{"compound": "TiV6Mo5", "system": "(010) film, about 13 Å thick ({110} on the underlying cubic axes), with W for the outermost V", "method": "GGA-PBEsol", "density of states within about 0.2 eV of the Fermi level [states/eV per atom]": 0.901}
{"compound": "Ti₅Ru₆Al intermetallic", "space_group": "Immm", "system": "(001) surface plane, 19.3 Å slab", "method": "r2SCAN+SOC", "computed band gap [eV]": 0.00}
{"compound": "ordered Hf₂Se₀.₅S₀.₅", "space_group": "P6̄m2", "system": "N-for-S substitution (N_S), 1 out of 4", "method": "r²SCAN", "remark": "doubtful", "substitution energy [eV]": 1.06}
{"compound": "RuRhGa₂ intermetallic", "space_group": "P4/mmm", "system": "neutral Rh monovacancy (V_Rh), pure-element reservoirs, 32-atom supercell", "method": "r²SCAN", "formation energy [eV]": 1.53}
{"compound": "H6Cu3ZnO6Cl2", "space_group": "P-3m1", "system": "Fe substituting for Cu, 1 in 6", "method": "GGA-PBEsol", "net spin moment of the cell [μB]": 9, "largest spin moment on one atom [μB]": 3.691}
{"compound": "MgTiF₆ (magnesium titanium fluoride)", "space_group": "R3̄", "system": "Bi-for-Mg substitution (Bi_Mg), 1 out of 4", "method": "r²SCAN", "net spin moment of the cell [μB]": 1, "largest spin moment on one atom [μB]": 0.269}
{"compound": "In2Al6As6BiSb", "space_group": "Cm", "method": "PBEsol+D3", "remark": "doubtful: it includes the strain energy of another functional's geometry", "formation energy [eV per atom]": -0.23}
{"compound": "Ag₈Ga intermetallic", "space_group": "I4/mmm", "method": "r²SCAN", "density of states within about 0.4 eV of the Fermi level [states/eV per atom]": 0.262}
{"compound": "MnFeSi (manganese iron silicide)", "space_group": "P6̄2m", "system": "(101̄0) surface plane, 10.9 Å slab", "method": "HSEsol", "remark": "doubtful: it includes the strain energy of another functional's geometry", "surface energy [J/m²]": 2.20}
{"compound": "delta-NW", "system": "Ni-for-W substitution (Ni_W), 1 out of 18", "method": "GGA-PBEsol", "density of states within about 0.4 eV of the Fermi level [states/eV per atom]": 0.435}
{"compound": "ordered Ba₀.₇₅Ca₀.₂₅Te₀.₅Se₀.₅", "space_group": "Cmmm", "method": "HLE17", "hole mass (harmonic mean over directions) [m_e]": 0.553}
{"compound": "MoWO₃ (molybdenum tungsten oxide)", "space_group": "R3c", "method": "HSE", "remark": "doubtful: it includes the strain energy of another functional's geometry", "energy of mixing from Mo2O3 and W2O3 in the R-3c structure [meV/atom]": -14.85}
{"compound": "Mo₃Se₆TaTe₂", "space_group": "Cm", "method": "rev-vdW-DF2", "density of states within about 0.4 eV of the Fermi level [states/eV per atom]": 0.384}
{"compound": "TaNb₃W₂C₃ (tantalum niobium tungsten carbide)", "space_group": "P3m1", "system": "neutral W-on-Ta antisite (W_Ta), pure-element reservoirs, 36-atom supercell", "method": "GGA-PBEsol", "formation energy [eV]": 0.86}
{"compound": "BaMg6Ag2Au2", "space_group": "Amm2", "method": "PET-OMAD-S (machine-learned potential)", "shear modulus (Hill average) [GPa]": 21.75, "Young's modulus (Hill average) [GPa]": 57.30, "highest zone-centre vibration of the computed cell [cm⁻¹]": 260.7, "energy of mixing from BaMg6Ag4 and BaMg6Au4 in the P-6m2 structure [meV/atom]": -10.73, "Poisson's ratio (Hill average)": 0.317, "longitudinal speed of sound in a polycrystal [km/s]": 3.620}
{"compound": "CrSeI", "space_group": "P21/m", "system": "sheet, 1 layer", "method": "r2SCAN+rVV10", "electron affinity [eV]": 4.47}